complex of one sulfur vacancy and 2 hydrogen atoms near the interface of amorphous Al2O3 on single-layer MoS2, within 1L MoS2, 1.5 Å away from interface no. 1 | HSE06+D3(BJ) (remark: one site in one model; not checked against measurements) | binding energy (positive if bound) relative to 2 separate atoms of interstitial H 1.0 Å into the amorphous Al2O3 (Fermi level at the VBM of monolayer MoS2): -1.05 eV | binding energy (positive if bound) relative to 2 separate atoms of interstitial H 1.0 Å into the amorphous Al2O3 (Fermi level at mid-gap of monolayer MoS2): -0.59 eV | binding energy (positive if bound) relative to 2 separate atoms of interstitial H 1.0 Å into the amorphous Al2O3 (Fermi level at the CBM of monolayer MoS2): 0.63 eV